VHf<sub>2</sub>C<sub>3</sub> (P-3m1, no. 164), (10-10)-oriented surface, slab thickness = 8.2 Å
functional: r2SCAN meta-GGA
surface formation energy: 3.14 J m⁻²

antimony trisulfide, neutral V<sub>S</sub> center (3-fold site) in a sheet, antimony-rich, 30 atoms/cell
functional: DFT (PBEsol)
ΔE<sub>f</sub>: 1.01 eV

Ni<sub>7</sub>Pt<sub>5</sub> (C2/m, no. 12)
functional: DFT (PBEsol)
shortest nearest-neighbor distance: 2.461 Å

Pt<sub>3</sub>TiSSe<sub>7</sub> (Cm, no. 8), Rh<sub>Pt</sub> center (site 3 of 3), on 1 of 6 sublattice sites
functional: r2SCAN+D3(BJ)
a-axis lattice constant: 22.59 Å
cell length b: 3.659 Å
c lattice constant: 6.262 Å
doped-site bond distance d<sub>avg</sub>, averaged over the 6 nearest neighbours: 2.487 Å
lattice volume change on a per-atom basis: -3.175 %

PdNbTiHf (P4mm, no. 99), (1 1 0)-oriented surface, slab thickness = 11.5 Å
functional: DFT (PBEsol)
near-Fermi-level density of states (DOS, window half-width ≈ 0.2 eV): 1.174 states/eV per atom

chalcopyrite copper aluminum ditelluride, Mo<sub>Al</sub> center, on 1 of 8 sublattice sites
functional: optB88-vdW
remark: doubtful: it includes the strain energy of another functional's geometry
substitution energy E<sub>sub</sub>: 3.42 eV

RhSbO<sub>4</sub> (P2<sub>1</sub>/c, no. 14), (0 1 0)-oriented surface, slab thickness = 4.6 Å
functional: BLYP
CBM depth below vacuum: 5.94 eV

BiInAg<sub>4</sub> (F-43m, no. 216), Sn<sub>In</sub> center, on 1 of 4 sublattice sites
functional: r2SCAN meta-GGA
remark: doubtful
substitution energy E<sub>sub</sub>: 0.12 eV

Zn<sub>4</sub>Cu<sub>2</sub>La (I4/mmm, no. 139), Ca<sub>La</sub> center, on 1 of 4 sublattice sites
functional: r2SCAN meta-GGA
near-Fermi-level density of states (DOS, window half-width ≈ 0.4 eV): 0.286 states/eV per atom

Ga<sub>3</sub>In<sub>3</sub>N<sub>2</sub>As<sub>4</sub> (Cm, no. 8), P<sub>N</sub> center, on 1 of 6 sublattice sites
functional: r2SCAN meta-GGA
a-axis lattice constant: 6.802 Å
cell length b: 11.82 Å
c lattice constant: 6.774 Å
mean dopant–nearest-neighbour distance: 2.331 Å
lattice volume change on a per-atom basis: 2.877 %

Ni<sub>3</sub>RuLa<sub>2</sub>Si<sub>4</sub> (P-4m2, no. 115)
functional: r2SCAN meta-GGA
a-axis lattice constant: 4.065 Å
c lattice constant: 9.916 Å

Sn<sub>4</sub>Pt<sub>3</sub>MnBa<sub>2</sub> (P-4m2, no. 115), neutral V<sub>Sn</sub> center (site 2 of 3), relative to the pure elements, supercell of 30 atoms
functional: DFT-LDA
remark: doubtful: it includes the strain energy of another functional's geometry
ΔE<sub>f</sub>: 2.68 eV

ordered Rb<sub>0.5</sub>Na<sub>2.5</sub>As (Immm, no. 71)
functional: Hartree-Fock
calculated largest gap near E<sub>F</sub>: 5.145 eV
calculated HOMO-LUMO energy gap ΔE<sub>HL</sub>: 5.145 eV

ZnRhHf<sub>2</sub>, (110) slab, roughly 9 Å in thickness, outermost Rh sites occupied by Cu
functional: r2SCAN meta-GGA
work function: 4.33 eV

brownmillerite dicalcium aluminate, Ag<sub>Ca</sub> center, on 1 of 8 sublattice sites
functional: HSE06 hybrid DFT
remark: doubtful: it includes the strain energy of another functional's geometry
substitution energy E<sub>sub</sub>: 7.28 eV

Co<sub>3</sub>Mn (I4/mmm, no. 139), (1 0 0)-oriented surface, slab thickness = 8.6 Å
functional: r2SCAN meta-GGA
remark: doubtful
work function: 4.43 eV